formula & system & functional & remark & result \\
\hline
amorphous SiOCN with 11 at.% H (Si$_{40}$O$_{40}$N$_{18}$C$_{10}$H$_{14}$ model) & one Xe atom, lowest-energy site in one cell, centered 2.84 Å from the nearest atom of the pristine glass, shortest contact Xe–H 2.87 Å & rev-vdW-DF2 on r2SCAN+rVV10 geometries & not checked against measurements; the glass is a bond-switching model & incorporation energy E$_{inc}$ (free-gas reference, negative means bound) -0.34 eV \\
an extra Zr atom in amorphous Ru50Ta50 & relaxed from the largest voids, mean over sites & PBEsol on r2SCAN geometries & not checked against measurements; a learned potential made the glass & solution energy relative to bulk Zr 0.32 eV \\